TASK gives an O vacancy near the interface of orthorhombic Hf0.5Zr0.5O2(100) on amorphous SiO2 (3.3 Å into the amorphous SiO2 from interface 2, at a site bonded to 2 Si) (remark: one site in one model; the same calculation in HSE06 missed its lab check) a Fermi energy, from the orthorhombic Hf0.5Zr0.5O2 VBM, at which charge states +2 and 0 are equally stable of 0.85 eV.